Simulation summary

The Mo vacancy at the top of the slip by 1/2[11-1] on (112) in Mo [Im-3m] was studied in r2SCAN, where its relaxation volume Ω_rel in the bulk-like region distant from the fault equals -5.7 Å^3.
Within r2SCAN, substitutional chlorine on the aluminum site in Al3Ni [#62] (4c sublattice of Al) is found to have a defect relaxation volume (192-site supercell) of 8.8 Å^3, a shortest defect–Ni distance of 2.21 Å, an off-center displacement of the Cl defect atom of 0.57 Å and a net atomic charge of the Cl defect atom from Bader analysis of -0.87 e.
Within DD-r2SCAN, a Zr interstitial (Zr_{i}) in m-ZrO2 (in its lowest form at each charge) (remark: not checked against measurements) is found to have a V_rel (q = +2, EF = VBM) of 15.4 Å^3, a relaxation volume of the defect with charge +2, electron chemical potential at the CBM of 16.0 Å^3, a slope of defect formation energy vs. (001) biaxial tensile strain, charge state +2, Fermi level at VBM of -147 meV/% and a strain coefficient of the formation energy for uniaxial stress along [100], tension positive, charge state q = +2, EF = VBM of -5 meV/%.
Within PBEsol, Fe on a lattice site (Fe_{Co}) in fcc Co (remark: the same calculation in RPBE missed its lab check) is found to have a defect relaxation volume of 0.9 Å^3, a rate of change of formation energy with (111) in-plane biaxial tensile strain of -19 meV/% and a dE_f/dε (uniaxial stress ∥ [100], tensile ε > 0) of -4 meV/%.
Ir at the Co position (Ir_{Co}) in FeSi-type CoSi was studied in RPBE (remark: not checked against measurements), where its defect relaxation volume equals 6.3 Å^3, its rate of change of formation energy with (001) in-plane biaxial tensile strain equals -98 meV/% and its dE_f/dε (uniaxial stress ∥ [100], tensile ε > 0) equals -35 meV/%.
A complex of the O vacancy and Cl at the O position (V_{O}–Cl_{O}) in B1 MgO (in the lowest form on its migration path) was studied in r2SCAN (remark: a rival form or path lies close; a doubtful electronic state; not checked against measurements), where its V_rel (q = +1, EF = VBM) equals 15.7 Å^3 and its relaxation volume of the defect with charge +1, electron chemical potential at the CBM equals 25.5 Å^3.
La on a lattice site (La_{Al}) in Al [Fm-3m, #225] was studied in r2SCAN, where its defect relaxation volume (216-site supercell) equals 29.0 Å^3 and its shortest defect–Al distance equals 3.00 Å.
B at the Ge position (B_{Ge}) in α-quartz GeO2 [P3121, #152] (in its lowest form at each charge) was studied in DD-r2SCAN (remark: not checked against measurements), where its V_rel (q = -1, EF = VBM) equals -20.4 Å^3, its relaxation volume of the defect with charge -1, electron chemical potential at the CBM equals -27.9 Å^3, its slope of defect formation energy vs. (001) biaxial tensile strain, charge state -1, Fermi level at VBM equals 59 meV/%, its strain derivative of the defect formation energy for uniaxial stress along [100] (tensile strain positive), charge state -1, EF at the VBM, minimum over defect orientations equals 1 meV/% and its max. dE_f/dε over orientations (uniaxial stress ∥ [100], tensile ε > 0, q = -1, EF = E_VBM) equals 31 meV/%.
Within HSEsol, Ga at the Si position (Ga_{Si}) in quartz (SiO2) [P3221, #154] (in its lowest form at each charge) (remark: not checked against measurements) is found to have a V_rel (q = +1, EF = VBM) of 6.5 Å^3 and a relaxation volume of the defect with charge +1, electron chemical potential at the CBM of 23.2 Å^3.
Within HSE06, F on O's site in alpha-Al2O3 [R-3c] (in its lowest form at each charge) (remark: not checked against measurements) is found to have a V_rel (q = -1, EF = VBM) of 7.6 Å^3, a relaxation volume of the defect with charge -1, electron chemical potential at the CBM of -0.6 Å^3, a slope of defect formation energy vs. (001) biaxial tensile strain, charge state -1, Fermi level at VBM of -330 meV/%, a strain derivative of the defect formation energy for uniaxial stress along [100] (tensile strain positive), charge state -1, EF at the VBM, minimum over defect orientations of -174 meV/% and a max. dE_f/dε over orientations (uniaxial stress ∥ [100], tensile ε > 0, q = -1, EF = E_VBM) of -66 meV/%.
Within HSE06, W on a lattice site (W_{Ge}) in diamond-cubic Ge [Fd-3m, #227] (in its lowest form at each charge) is found to have a defect relaxation volume for q = 0 of 4.8 Å^3, a slope of the defect formation energy versus biaxial strain in the (001) plane (tensile positive) for charge state 0 of -28 meV/% and a dE_f/dε (uniaxial stress ∥ [110], tensile ε > 0, q = 0) of -14 meV/%.
Cu vacancy at the (111) intrinsic stacking fault in Cu [Fm-3m, #225] was studied in r2SCAN, where its relaxation volume Ω_rel in the bulk-like region distant from the fault equals -3.7 Å^3.
Within HSE06, P at the Zn position (P_{Zn}) in wurtzite ZnO (in its lowest form at each charge) (remark: an unsure charge correction; not checked against measurements) is found to have a V_rel (q = +3, EF = VBM) of 11.5 Å^3 and a relaxation volume of the defect with charge +3, electron chemical potential at the CBM of 19.3 Å^3.
A carbon divacancy (V_{C}–V_{C}) in 4H-SiC [P63mc, #186] (in its lowest form at each charge) was studied in HSE06 (remark: not checked against measurements), where its defect relaxation volume for q = 0 equals -2.4 Å^3, its slope of the defect formation energy versus biaxial strain in the (001) plane (tensile positive) for charge state 0 equals 112 meV/%, its rate of change of the formation energy with uniaxial-stress tensile strain along [100], q = 0, lowest value over orientations equals -92 meV/% and its strain derivative of the defect formation energy for uniaxial stress along [100] (tensile strain positive), charge state 0, maximum over defect orientations equals 189 meV/%.
Within HSE06, a complex of F at an interstitial site and F at an interstitial site (F_{i}–F_{i}) in α-GaN (in its lowest form at each charge) (remark: not checked against measurements) is found to have a V_rel (q = -1, EF = VBM) of 16.1 Å^3, a relaxation volume of the defect with charge -1, electron chemical potential at the CBM of 10.0 Å^3, a slope of defect formation energy vs. (001) biaxial tensile strain, charge state -1, Fermi level at VBM of -131 meV/%, a strain derivative of the defect formation energy for uniaxial stress along [100] (tensile strain positive), charge state -1, EF at the VBM, minimum over defect orientations of -50 meV/% and a max. dE_f/dε over orientations (uniaxial stress ∥ [100], tensile ε > 0, q = -1, EF = E_VBM) of -33 meV/%.
Within HSE06, Al on Hf's site next to interstitial H in monoclinic HfO2 [P21/c] (in its lowest form at each charge) (remark: not checked against measurements) is found to have a defect relaxation volume for q = 0 of -2.1 Å^3, a slope of the defect formation energy versus biaxial strain in the (001) plane (tensile positive) for charge state 0 of 144 meV/% and a dE_f/dε (uniaxial stress ∥ [100], tensile ε > 0, q = 0) of 8 meV/%.
Li on a lattice site (Li_{Ta}) in alpha-Ta was studied in PBEsol (remark: this method missed its lab check), where its defect relaxation volume equals -3.0 Å^3, its rate of change of formation energy with (110) in-plane biaxial tensile strain equals 37 meV/% and its dE_f/dε (uniaxial stress ∥ [100], tensile ε > 0) equals 10 meV/%.
Within r2SCAN, Br on a lattice site (Br_{Rh}) in Rh [Fm-3m, #225] is found to have a defect relaxation volume (216-site supercell) of 5.8 Å^3, a shortest defect–Rh distance of 2.75 Å and a net atomic charge of the Br defect atom from Bader analysis of -0.18 e.
Within r2SCAN, the Al vacancy at the antiphase boundary on (110) in RuAl [Pm-3m] (with a shift of 1/2[1-11], after sliding sideways from the ideal structure) (remark: this method probably overstates the magnetism) is found to have a relaxation volume Ω_rel in the bulk-like region distant from the fault of -4.5 Å^3.
F on a lattice site (F_{Ag}) in Ag [Fm-3m, #225] was studied in r2SCAN, where its defect relaxation volume (216-site supercell) equals -3.3 Å^3, its shortest defect–Ag distance equals 2.61 Å, its off-center displacement of the F defect atom equals 0.45 Å and its net atomic charge of the F defect atom from Bader analysis equals -0.76 e.
Within r2SCAN, a Pd antisite on the Si site (Pd_{Si}) in PdSi [Pnma, #62] is found to have a defect relaxation volume (192-site supercell) of 2.0 Å^3, a shortest defect–Si distance of 2.43 Å, an off-center displacement of the Pd defect atom of 0.16 Å and a net atomic charge of the Pd defect atom from Bader analysis of -0.41 e.
Within HSE06, interstitial S in β-Si3N4 [P63/m] (in the lowest form on its migration path) (remark: a rival form or path lies close; not checked against measurements) is found to have a V_rel (q = -2, EF = VBM) of 2.8 Å^3 and a relaxation volume of the defect with charge -2, electron chemical potential at the CBM of -1.7 Å^3.
Within r2SCAN, In on Si's site next to N on Si's site in diamond cubic Si [Fd-3m] (in its lowest form at each charge) is found to have a defect relaxation volume for q = 0 of -13.5 Å^3, a slope of the defect formation energy versus biaxial strain in the (001) plane (tensile positive) for charge state 0 of 103 meV/%, a rate of change of the formation energy with uniaxial-stress tensile strain along [110], q = 0, lowest value over orientations of 38 meV/% and a strain derivative of the defect formation energy for uniaxial stress along [110] (tensile strain positive), charge state 0, maximum over defect orientations of 59 meV/%.
A complex of the Hf vacancy and F at the O position (V_{Hf}–F_{O}) in HfSiO4 [I41/amd, #141] (in its lowest form at each charge) was studied in HSE06 (remark: not checked against measurements), where its V_rel (q = -3, EF = VBM) equals 10.3 Å^3, its relaxation volume of the defect with charge -3, electron chemical potential at the CBM equals -1.6 Å^3, its slope of defect formation energy vs. (001) biaxial tensile strain, charge state -3, Fermi level at VBM equals -123 meV/%, its strain derivative of the defect formation energy for uniaxial stress along [100] (tensile strain positive), charge state -3, EF at the VBM, minimum over defect orientations equals -66 meV/% and its max. dE_f/dε over orientations (uniaxial stress ∥ [100], tensile ε > 0, q = -3, EF = E_VBM) equals -51 meV/%.
Within r2SCAN, an oxygen–gallium divacancy (V_{O}–V_{Ga}) in ZnGaInO4 [P2/m, #10] (with its cations ordered, in its lowest form at each charge) (remark: not checked against measurements) is found to have a V_rel (q = -1, EF = VBM) of 2.3 Å^3, a relaxation volume of the defect with charge -1, electron chemical potential at the CBM of -0.9 Å^3, a slope of defect formation energy vs. (001) biaxial tensile strain, charge state -1, Fermi level at VBM of -167 meV/% and a strain coefficient of the formation energy for uniaxial stress along [100], tension positive, charge state q = -1, EF = VBM of -39 meV/%.
F diffusing interstitially in AlOs [Pm-3m, #221] (at the highest saddle for diffusion in three dimensions, F next to 2 Al and 3 Os) was studied in r2SCAN (remark: rough, from a coarse k-mesh), where its defect relaxation volume equals 13.6 Å^3.
Nb on Ti's site in TiSi2 [Fddd] (with a the shortest axis and c the longest) was studied in r2SCAN, where its defect relaxation volume (192-site supercell) equals 1.8 Å^3, its shortest defect–Si distance equals 2.58 Å and its net atomic charge of the Nb defect atom from Bader analysis equals 0.85 e.
Within r2SCAN, a complex of H at an interstitial site and Ti at the Hf position (H_{i}–Ti_{Hf}) in ordered Hf0.5Zr0.5O2 [Pc, #7] (an ordered alloy, in its lowest form at each charge) (remark: not checked against measurements) is found to have a defect relaxation volume for q = 0 of -0.4 Å^3.
Within r2SCAN, off-center O on the Hf site in HfSi2 [Cmcm, #63] is found to have a defect relaxation volume (216-site supercell) of -1.4 Å^3, a shortest defect–Si distance of 1.77 Å, an off-center displacement of the O defect atom of 1.49 Å and a net atomic charge of the O defect atom from Bader analysis of -1.78 e.
Within PBEsol, Al at an interstitial site (Al_{i}) in zinc-blende InP (in the lowest form on its migration path) (remark: the same calculation in r2SCAN missed its lab check) is found to have a V_rel (q = +3, EF = VBM) of 24.5 Å^3 and a relaxation volume of the defect with charge +3, electron chemical potential at the CBM of 63.1 Å^3.
Within DD-r2SCAN, Y at the Sn position (Y_{Sn}) in rutile SnO2 [P42/mnm, #136] (in its lowest form at each charge) (remark: not checked against measurements) is found to have a V_rel (q = -1, EF = VBM) of 10.3 Å^3, a relaxation volume of the defect with charge -1, electron chemical potential at the CBM of 1.7 Å^3, a slope of defect formation energy vs. (001) biaxial tensile strain, charge state -1, Fermi level at VBM of -157 meV/% and a strain coefficient of the formation energy for uniaxial stress along [100], tension positive, charge state q = -1, EF = VBM of -31 meV/%.
A silicon–oxygen divacancy (V_{Si}–V_{O}) in zircon (ZrSiO4) (in its lowest form at each charge) was studied in r2SCAN (remark: not checked against measurements), where its V_rel (q = -2, EF = VBM) equals 6.1 Å^3, its relaxation volume of the defect with charge -2, electron chemical potential at the CBM equals -2.8 Å^3, its slope of defect formation energy vs. (001) biaxial tensile strain, charge state -2, Fermi level at VBM equals -89 meV/%, its strain derivative of the defect formation energy for uniaxial stress along [100] (tensile strain positive), charge state -2, EF at the VBM, minimum over defect orientations equals -81 meV/% and its max. dE_f/dε over orientations (uniaxial stress ∥ [100], tensile ε > 0, q = -2, EF = E_VBM) equals -4 meV/%.